Relaxed structures from a DFT study of F on O's site next to Si on Hf's site in HfSiO4 (I41/amd)

They can include metastable forms, forms that only their symmetry keeps from distorting, and reference structures, such as a clean host or a free molecule. Many lattices were held, and may come from another functional. Learned potentials proposed many of the starting structures, and made any amorphous part.

A supercell with the defect (1 F, 29 Hf, 119 O and 31 Si atoms, charge +2, net moment 1 μB), relaxed in HSE06:
180
Lattice="9.8718 3.2906 8.9562 3.2906 -9.8718 -8.9562 -3.2906 9.8718 -8.9562" pbc="T T T"
O -0.001 0.433 -16.747
Si -0.012 1.648 -15.669
O 1.227 -1.636 -15.259
O 1.21 1.638 -14.579
Hf 3.227 1.653 -14.227
O 3.342 -0.412 -13.781
O 0.017 3.719 -13.097
Si 3.323 -1.629 -12.7
Hf 0.016 1.65 -12.664
O 2.075 -4.937 -12.278
O 2.305 1.642 -12.303
O 4.872 1.746 -12.265
O 2.118 -1.627 -11.611
O 4.562 -1.615 -11.639
Si 3.293 -4.928 -11.196
Si 3.525 1.66 -11.222
Hf -0.006 4.939 -11.205
O 6.577 0.569 -10.859
O 0.037 0.45 -10.799
O 0.03 2.859 -10.799
O 6.57 2.926 -10.607
O 3.445 0.438 -10.152
O 3.286 -6.139 -10.11
O 3.312 -3.706 -10.123
O 3.43 2.86 -10.131
Hf 3.285 -8.216 -9.696
Hf 3.295 -1.634 -9.71
Si 0.019 1.654 -9.703
Hf 3.284 4.926 -9.703
Si 6.578 1.606 -9.586
O 1.228 -1.626 -9.319
O 5.387 -1.624 -9.29
O -1.218 4.93 -9.297
O 1.207 4.933 -9.299
O 5.367 5 -9.268
O 5.375 -4.934 -8.616
O 5.366 1.6 -8.552
O 7.796 1.601 -8.558
O 1.241 1.655 -8.641
O -1.235 8.229 -8.626
Hf 3.3 -4.928 -8.21
Si 6.584 -1.642 -8.181
Hf 3.287 1.64 -8.202
Si -0.004 4.928 -8.213
Si 6.578 4.96 -8.181
O 3.299 -7.008 -7.788
O 3.288 -2.852 -7.803
O 3.268 -0.431 -7.807
O 3.288 3.715 -7.804
O 3.28 6.141 -7.805
O 6.586 -2.867 -7.121
O 6.577 -0.437 -7.098
O -0.005 3.719 -7.127
O 6.581 3.726 -7.128
O -0.011 6.144 -7.132
O 6.587 6.164 -7.097
Hf 6.588 -4.939 -6.705
Si 3.27 -1.643 -6.716
Hf -0.005 1.648 -6.708
Hf 6.578 1.647 -6.657
Si 3.289 4.927 -6.721
Hf -0.005 8.204 -6.73
O 2.079 -4.932 -6.304
O 4.512 -4.938 -6.299
O 2.063 1.644 -6.305
O 4.492 1.643 -6.286
O 8.669 1.649 -6.287
O 2.072 8.198 -6.333
O 4.511 8.203 -6.329
O 8.659 -1.663 -5.628
O 2.054 -1.646 -5.627
O 4.478 -1.642 -5.629
O 2.079 4.94 -5.633
O 4.499 4.942 -5.633
O 8.666 4.937 -5.614
Si 3.292 8.128 -5.296
Si 3.293 -4.937 -5.225
Hf 6.56 -1.655 -5.217
Si 3.271 1.639 -5.219
Si 9.888 1.65 -5.218
Hf 0 4.933 -5.219
Hf 6.586 4.955 -5.213
O 6.611 -6.17 -4.806
O 6.586 -3.74 -4.815
O -0.034 0.431 -4.811
O 6.58 0.432 -4.802
O -0.013 2.857 -4.809
O 6.582 2.867 -4.808
O 0.012 7.024 -4.82
O 6.579 7.034 -4.804
F 3.285 9.426 -4.292
O 9.872 -3.848 -4.118
O 3.268 -3.725 -4.14
O 3.254 0.427 -4.137
O 9.888 0.429 -4.144
O 3.275 2.854 -4.137
O 9.907 2.866 -4.137
O 3.295 7.037 -4.117
Hf 9.868 -1.645 -3.758
Si 6.593 -4.947 -3.727
Hf 3.229 -1.649 -3.732
Si -0.023 1.644 -3.726
Si 6.582 1.651 -3.73
Hf 3.294 4.914 -3.734
Si 6.557 8.256 -3.735
O 0.987 -1.643 -3.353
O 5.33 -1.664 -3.334
O 7.78 -1.667 -3.338
O 1.219 4.944 -3.321
O 5.378 4.952 -3.325
O 7.817 4.953 -3.316
O 5.362 1.648 -2.659
O 7.803 1.659 -2.66
O 5.321 8.271 -2.67
O 5.376 -4.949 -2.649
O 7.812 -4.943 -2.645
O 1.189 1.646 -2.642
O 7.767 8.249 -2.646
Si 6.556 -1.66 -2.267
Hf 9.892 1.656 -2.252
Hf 9.866 -4.807 -2.165
Hf 3.275 1.641 -2.248
Si 6.592 4.955 -2.241
Hf 3.296 8.176 -2.166
O 3.233 -2.856 -1.847
O 9.87 -2.806 -1.841
O 3.236 -0.44 -1.849
O 9.875 -0.407 -1.844
O 3.297 3.728 -1.829
O 3.306 6.153 -1.806
O 6.572 -2.87 -1.175
O 6.568 -0.443 -1.197
O 6.59 3.737 -1.168
O 6.571 6.169 -1.16
O 6.462 10.316 -1.174
Si 3.26 -1.647 -0.76
Hf 6.586 1.646 -0.796
Si 9.877 -1.595 -0.745
Si 3.302 4.925 -0.731
Hf 6.588 8.237 -0.745
O 4.502 1.646 -0.357
O 8.671 1.658 -0.355
O 11.078 -4.875 -0.313
O 2.07 1.635 -0.342
O 4.494 8.251 -0.328
O 4.484 -1.652 0.31
O 8.659 -1.636 0.323
O 11.091 -1.629 0.329
O 8.672 4.947 0.335
O 4.514 4.931 0.355
Hf 6.577 -1.673 0.685
Si 3.294 1.656 0.72
Si 9.888 1.658 0.72
Hf 6.591 4.918 0.751
Hf 6.58 11.516 0.76
O 6.6 0.394 1.082
O 6.588 2.836 1.096
O 6.573 6.987 1.172
O 6.595 9.426 1.158
O 3.316 0.44 1.815
O 9.898 0.439 1.796
O 3.256 2.858 1.816
O 9.904 2.871 1.803
Si 6.67 1.607 2.139
Hf 9.886 -1.632 2.236
Si 6.579 8.208 2.241
O 5.375 4.799 2.7
O 7.79 4.825 2.689
O 5.281 1.482 3.057
O 7.827 1.635 3.202
O 7.787 8.202 3.332
Hf 9.831 1.663 3.671
Si 6.586 4.779 3.784
O 9.812 -0.406 4.133
O 6.579 3.525 4.908
O 8.318 1.765 5.717
Si 6.604 2.074 5.85
O 8.63 4.931 6.316
Si 9.671 1.671 6.714
O 9.765 2.868 7.809
